Task: estimate the optB88-vdW result for the (001) surface of CaBi2 (Cmcm) (6.8 Å film).
Answer: surface formation energy 0.8 J m-2

Q: What does DFT-PBEsol give for the (001) surface of B20 NiSi (P213) (11.2 Å film)?
A: The surface formation energy is 1.1 J m-2.

Q: What does DFT (LDA) give for the (110) surface of zinc-blende CdSe (F-43m) (6.5 Å film)?
A: The surface formation energy is 0.5 J m-2.

Q: What does DFT-r2SCAN give for TiHfSi$_{2}$(010) (P2$_{1}$/m, No. 11) (9.3 Å thick film) (remark: doubtful: it includes the strain energy of another functional's geometry)?
A: The surface formation energy is 1.9 J m-2.